DFT results

Crystal  System  Functional  Remark  Result
amorphous Si3N4 with 4.3 NH2 and 4.3 NH per nm²  reaction N-H* + Hf(NO3)4 → N-Hf(NO3)3* + HNO3 at a full inhibitor layer of acetic acid (bound by AcOH + NH2* → C2H3O2* + NH3; 4.3 per nm²), 1.16 nm² cell, gas at 10 Pa  transition-state theory on r²SCAN+rVV10  not checked against measurements; from a constrained structure, not a true saddle; its edge-sharing tetrahedra may be unusually reactive; one patch of a glass that a learned potential made; the slab has a lower form; with estimated vibrations  log10(r_net / s⁻¹) per site at 150 °C, competing reactions neglected -8.4; log10(r_net / s⁻¹) per site at 250 °C, competing reactions neglected -7.5; log10(r_net / s⁻¹) per site at 350 °C, competing reactions neglected -6.8
hydroxylated monoclinic ZrO2(-111), with 4.5 bridging OH per nm²  reaction O-H* + Ru(EtCp)2 → O-Ru(EtCp)* + EtCpH (Ru(EtCp)2 = bis(ethylcyclopentadienyl)ruthenium) at a full inhibitor layer of bis(dimethylamino)dimethylsilane (bound by SiMe2(NMe2)2 + H* → SiC4H12N* + C2H7N; 2.3 per nm²), less one molecule per cell,, 1.33 nm² cell, gas at 10 Pa  transition-state theory on optB88-vdW//r²SCAN+rVV10  not checked against measurements; with estimated vibrations  log10(r_net / s⁻¹) per site at 150 °C, competing reactions neglected -17.7; log10(r_net / s⁻¹) per site at 250 °C, competing reactions neglected -13.7; log10(r_net / s⁻¹) per site at 350 °C, competing reactions neglected -11.8
α-cristobalite SiO2(101) with 4.9 OCH3 per nm²  reaction OMe* + BuSH → SBu* + MeOH (BuSH = butanethiol), 1.63 nm² cell, gas at 10 Pa  transition-state theory on r²SCAN+rVV10  this method missed its lab check on sticking probabilities  log10(r_net / s⁻¹) per site at 150 °C, competing reactions neglected -20.1; log10(r_net / s⁻¹) per site at 250 °C, competing reactions neglected -16.6; log10(r_net / s⁻¹) per site at 350 °C, competing reactions neglected -14.2; log10(r_net / s⁻¹) per site at 450 °C, competing reactions neglected -12.5
amorphous Al2O3 (7.2 OH per nm²) with Ru(tmm)(CO)3 chemisorbed as O-Ru(CO)3(tmm·H)* via H transfer from O-H* to the tmm ligand  reaction Ru(CO)3(tmm·H)* + H2 → Ru(CO)2(tmm·H)(H2)* + CO, 1.11 nm² periodic slab, gas held at 10 Pa  transition-state theory on rev-vdW-DF2//r²SCAN+rVV10  not checked against measurements; a higher saddle may lie on the way; a lower path may exist; one patch of a glass that a learned potential made; the ligand could probably leave far faster unaided; the precursor's own reaction is doubtful; the saddle covers only part of the step; the saddle may be that of another motion; the slab has a lower form; with estimated vibrations  log10(r_net / s⁻¹) per site at 150 °C, competing reactions neglected -10.1; log10(r_net / s⁻¹) per site at 250 °C, competing reactions neglected -7.0; log10(r_net / s⁻¹) per site at 350 °C, competing reactions neglected -4.9; log10(r_net / s⁻¹) per site at 450 °C, competing reactions neglected -3.4
pristine Cu(111)  reaction Ru(dmbd)(CO)3 → Ru(dmbd)(CO)2* + CO* (Ru(dmbd)(CO)3 = tricarbonyl(2,3-dimethylbutadiene)ruthenium) at a full inhibitor layer of butylphosphonic acid (bound by BuPO3H2 → PC4H10O3* + ½ H2; 5.4 per nm²), 1.48 nm² periodic slab, gas held at 10 Pa  transition-state theory on rev-vdW-DF2//r²SCAN+rVV10  not checked against measurements; a surface atom is drawn up, over an unknown barrier; from a constrained structure, not a true saddle; the final products' energy is unknown; the inhibitors move aside, over an unknown barrier; with estimated vibrations  log10(r_net / s⁻¹) per site at 150 °C, competing reactions neglected -46.9; log10(r_net / s⁻¹) per site at 250 °C, competing reactions neglected -38.6; log10(r_net / s⁻¹) per site at 350 °C, competing reactions neglected -33.0
pristine W(110)  reaction HfCp(NMe2)3 → C11H22HfN3* + H* (by C-H scission; HfCp(NMe2)3 = (cyclopentadienyl)tris(dimethylamido)hafnium) at a full inhibitor layer of methanesulfonic acid (bound by MeSO3H → CH3SO3* + ½ H2; 6.1 per nm²), 1.48 nm² periodic slab, gas held at 10 Pa  transition-state theory on rev-vdW-DF2//r²SCAN+rVV10  not checked against measurements; a product has no bond to the surface, and might desorb; an inhibitor lifts off the surface, over an unknown barrier; an unconfirmed saddle; assumes that the H is carried off; includes a rearrangement of the surface; the inhibitors move aside, over an unknown barrier; with estimated vibrations  log10(r_net / s⁻¹) per site at 150 °C, competing reactions neglected -13.3; log10(r_net / s⁻¹) per site at 250 °C, competing reactions neglected -12.1; log10(r_net / s⁻¹) per site at 350 °C, competing reactions neglected -11.3
amorphous HfO2 surface with an OH density of 6.7 nm⁻²  reaction O-H* + HfCp(NMe2)3 → O-Hf(C5H5)(NMe2)2* + HNMe2 (HfCp(NMe2)3 = (cyclopentadienyl)tris(dimethylamido)hafnium) at a full inhibitor layer of 1,3-dimethylimidazol-2-ylidene (bound by IMe + H* → C5H9N2*; 0.8 per nm²), 1.19 nm² periodic slab, gas held at 10 Pa  transition-state theory on HSE06-D3(BJ)//r²SCAN+rVV10  not checked against measurements; from a constrained structure, not a true saddle; one patch of a glass that a learned potential made; the rate leaves out the wait in a deeper state, so may be far too fast; the top may be a constrained point on the way into the layer; with estimated vibrations  log10(r_net / s⁻¹) per site at 150 °C, competing reactions neglected 3.7; log10(r_net / s⁻¹) per site at 250 °C, competing reactions neglected 1.8; log10(r_net / s⁻¹) per site at 350 °C, competing reactions neglected 0.4
pristine Mo(110)  reaction Ru(tmm)(CO)3 → Ru(tmm)(CO)2* + CO* (Ru(tmm)(CO)3 = tricarbonyl(trimethylenemethane)ruthenium) at a full inhibitor layer of butanal (bound by butanal → C4H7O* + ½ H2; 5.9 per nm²), less one molecule per cell,, 1.54 nm² periodic slab, gas held at 10 Pa  transition-state theory on rev-vdW-DF2//r²SCAN+rVV10  not checked against measurements; a spectator ligand has slipped on or left its metal; from a constrained structure, not a true saddle; the inhibitors move aside, over an unknown barrier; the top may be a constrained point on the way into the layer; with estimated vibrations  log10(r_net / s⁻¹) per site at 150 °C, competing reactions neglected -25.0; log10(r_net / s⁻¹) per site at 250 °C, competing reactions neglected -20.8; log10(r_net / s⁻¹) per site at 350 °C, competing reactions neglected -18.1
H/Ru(0001) (θ = 1 ML, fcc hollows)  reaction BuSH → SH* + C4H9* (BuSH = butanethiol), 1.01 nm² periodic slab, gas held at 10 Pa  transition-state theory on optB88-vdW//r²SCAN+rVV10  r2SCAN+rVV10 missed its lab check on sticking probabilities; the product can fall back, so it assumes a further step that takes 1 s; with estimated vibrations  log10(r_net / s⁻¹) per site at 150 °C, competing reactions neglected -15.7; log10(r_net / s⁻¹) per site at 250 °C, competing reactions neglected -15.3; log10(r_net / s⁻¹) per site at 350 °C, competing reactions neglected -15.1; log10(r_net / s⁻¹) per site at 450 °C, competing reactions neglected -14.9
bare WC(0001), ending in W  reaction MoCl5 → MoCl4* + Cl*, 0.88 nm² periodic slab, gas held at 10 Pa  transition-state theory on optB88-vdW//r²SCAN+rVV10  r2SCAN+rVV10 missed its lab check on sticking probabilities; a lower, reacted state exists; an upper limit; no saddle was found; the adsorbed molecule has a nearly broken bond  log10(r_net / s⁻¹) per site at 150 °C, competing reactions neglected 4.2; log10(r_net / s⁻¹) per site at 250 °C, competing reactions neglected 4.1; log10(r_net / s⁻¹) per site at 350 °C, competing reactions neglected 4.1; log10(r_net / s⁻¹) per site at 450 °C, competing reactions neglected 4.1
amorphous Ta2O5 surface with an OH density of 4.7 nm⁻²  reaction O-H* + Ru(EtCp)2 → O-Ru(EtCp)* + EtCpH (Ru(EtCp)2 = bis(ethylcyclopentadienyl)ruthenium) at a full inhibitor layer of butanethiol (bound by BuSH + OH* → C4H9S* + H2O; 3.1 per nm²), 1.27 nm² periodic slab, gas held at 10 Pa  transition-state theory on ωB97M-V//r²SCAN+rVV10  not checked against measurements; from a constrained structure, not a true saddle; one patch of a glass that a learned potential made; the separated products may be too high; the slab has a lower form; with estimated vibrations  log10(r_net / s⁻¹) per site at 150 °C, competing reactions neglected -11.6; log10(r_net / s⁻¹) per site at 250 °C, competing reactions neglected -9.7; log10(r_net / s⁻¹) per site at 350 °C, competing reactions neglected -8.5
pristine Co(0001)  reaction HfCl4 → HfCl3* + Cl* at a full inhibitor layer of aniline (bound by aniline → C6H6N* + ½ H2; 2.0 per nm²), less one molecule per cell,, 1.47 nm² periodic slab, gas held at 10 Pa  transition-state theory on r²SCAN+rVV10  not checked against measurements; an unconfirmed saddle; the product can fall back, so it assumes a further step that takes 1 s; with estimated vibrations  log10(r_net / s⁻¹) per site at 150 °C, competing reactions neglected -0.4; log10(r_net / s⁻¹) per site at 250 °C, competing reactions neglected -0.1; log10(r_net / s⁻¹) per site at 350 °C, competing reactions neglected 0.1
pristine (100) surface of TiN  reaction Ru(tmm)(CO)3 → Ru(tmm)(CO)2* + CO* (Ru(tmm)(CO)3 = tricarbonyl(trimethylenemethane)ruthenium) at a full inhibitor layer of thiophene (bound by thiophene → C4H3S* + ½ H2; 3.9 per nm²), less one molecule per cell,, 1.78 nm² periodic slab, gas held at 10 Pa  transition-state theory on rev-vdW-DF2//r²SCAN+rVV10  not checked against measurements; no saddle was found; the product can fall back, so it assumes a further step that takes 1 s; the products lie above the transition state; with estimated vibrations  log10(r_net / s⁻¹) per site at 150 °C, competing reactions neglected -16.1; log10(r_net / s⁻¹) per site at 250 °C, competing reactions neglected -15.6; log10(r_net / s⁻¹) per site at 350 °C, competing reactions neglected -15.2
amorphous WO3 with 4.1 OH per nm² (a model of tungsten's native oxide)  reaction O-H* + Hf(MeCp)2Me2 → O-Hf(MeCp)2Me* + CH4 (Hf(MeCp)2Me2 = dimethylbis(methylcyclopentadienyl)hafnium), 1.46 nm² cell, gas at 10 Pa  transition-state theory on r²SCAN+rVV10  this method missed its lab check on sticking probabilities; one patch of a glass that a learned potential made  log10(r_net / s⁻¹) per site at 150 °C, competing reactions neglected 4.1; log10(r_net / s⁻¹) per site at 250 °C, competing reactions neglected 4.0; log10(r_net / s⁻¹) per site at 350 °C, competing reactions neglected 3.6; log10(r_net / s⁻¹) per site at 450 °C, competing reactions neglected 2.9
clean C54-TiSi2(001) surface  reaction MoCl5 → MoCl4* + Cl* at a full inhibitor layer of aniline (bound by aniline → C6H6N* + H*; 4.5 per nm²), less one molecule per cell,, 1.57 nm² periodic slab, gas held at 10 Pa  transition-state theory on rev-vdW-DF2//r²SCAN+rVV10  not checked against measurements; from a constrained structure, not a true saddle; its electronic state is in doubt; the inhibitors move aside, over an unknown barrier; the product can fall back, so it assumes a further step that takes 1 s; the slab has a lower form; with estimated vibrations  log10(r_net / s⁻¹) per site at 250 °C, competing reactions neglected 4.0; log10(r_net / s⁻¹) per site at 400 °C, competing reactions neglected 2.2; log10(r_net / s⁻¹) per site at 550 °C, competing reactions neglected -0.6
amorphous TiO2 surface with an OH density of 4.1 nm⁻²  reaction [C2H5O]* + Ru(EtCp)2 → EtCp* + [C2H5O]Ru(EtCp) (Ru(EtCp)2 = bis(ethylcyclopentadienyl)ruthenium) at a full inhibitor layer of ethanol (bound by EtOH + OH* → C2H5O* + H2O; 4.1 per nm²), 1.46 nm² periodic slab, gas held at 10 Pa  transition-state theory on optB88-vdW//r²SCAN+rVV10  not checked against measurements; no saddle was found; one patch of a glass that a learned potential made; the products lie above the transition state; with estimated vibrations  log10(r_net / s⁻¹) per site at 150 °C, competing reactions neglected -23.6; log10(r_net / s⁻¹) per site at 250 °C, competing reactions neglected -18.4; log10(r_net / s⁻¹) per site at 350 °C, competing reactions neglected -14.9
wurtzite-structure (B4) CoO(0001) with 5.7 bridging OH per nm², standing in for the native oxide of cobalt  reaction O-H* + MoO2Cl2 → O-MoO2Cl* + HCl, 1.40 nm² periodic slab, gas held at 10 Pa  transition-state theory on optB88-vdW//r²SCAN+rVV10  r2SCAN+rVV10 missed its lab check on sticking probabilities; a lower path may exist; a structure isn't fully relaxed; includes a rearrangement of the surface; other bonds change too; the adsorbed product is no minimum; this method nearly closes the oxide's gap  log10(r_net / s⁻¹) per site at 150 °C, competing reactions neglected -4.0; log10(r_net / s⁻¹) per site at 250 °C, competing reactions neglected -1.0; log10(r_net / s⁻¹) per site at 350 °C, competing reactions neglected 1.1; log10(r_net / s⁻¹) per site at 450 °C, competing reactions neglected 2.6
Si(100)-2×1:H, with a single H on every dimer atom  reaction Si-H* + GeH4 → Si-GeH3* + H2, 1.18 nm² periodic slab, gas held at 10 Pa  transition-state theory on optB88-vdW//r²SCAN+rVV10  r2SCAN+rVV10 missed its lab check on sticking probabilities; a lower path may exist; an upper limit; with estimated vibrations  log10(r_net / s⁻¹) per site at 150 °C, competing reactions neglected -20.6; log10(r_net / s⁻¹) per site at 250 °C, competing reactions neglected -16.3; log10(r_net / s⁻¹) per site at 350 °C, competing reactions neglected -13.2; log10(r_net / s⁻¹) per site at 450 °C, competing reactions neglected -11.0
model native oxide of Mo: a-MoO3, 4.1 OH nm⁻²  reaction O-H* + MoO2Br2 → O-MoOBr2(OH)*, 1.46 nm² periodic slab, gas held at 10 Pa  transition-state theory on rev-vdW-DF2//r²SCAN+rVV10  this method missed its lab check on sticking probabilities; an upper limit; from a constrained structure, not a true saddle; one patch of a glass that a learned potential made; the product can fall back, so it assumes a further step that takes 1 s; with estimated vibrations  log10(r_net / s⁻¹) per site at 150 °C, competing reactions neglected -9.0; log10(r_net / s⁻¹) per site at 250 °C, competing reactions neglected -10.0; log10(r_net / s⁻¹) per site at 350 °C, competing reactions neglected -10.6; log10(r_net / s⁻¹) per site at 450 °C, competing reactions neglected -11.1